Calculated properties

Compound; Space group; System; Theory; Atomic volume [A^3/atom]
rhombohedral RuRh; R-3m, no. 166; -; optB88-vdW; 14.0
monoclinic ordered ZrGe0.25Si1.75; C2, no. 5; -; PET-OMat-S (machine-learned potential); 17.0
cubic BaHg; Pm-3m, no. 221; biaxial ε_∥ = +2%, (001) plane; optB86b-vdW; 35.6
trigonal InGa3Al2Sb6; P3m1, no. 156; -; MACE-MPA-0 (machine-learned potential); 30.8